{"compound": "B at the Σ5 (001) twist grain boundary in fcc Ir", "system": "one solute atom per 0.74 nm²", "method": "r²SCAN", "remark": "this method missed its lab check", "ΔE_seg for the lowest-energy segregation site, bulk Ir interstitial reference (negative = attractive) [eV]": -1.37}